Calculated properties

compound, symmetry, theory, heat of formation [eV per atom]
hexagonal ReB2, P63/mmc, r2SCAN, -0.44